According to DFT (r2SCAN), TaAu4Ag (P4/mmm) has an E_form of -0.08 eV per atom.